Simulation summary

PBEsol run on O8Si3Sn (#12) finished: average distance d_avg from Si to the 6 nearest atoms = 1.810 Å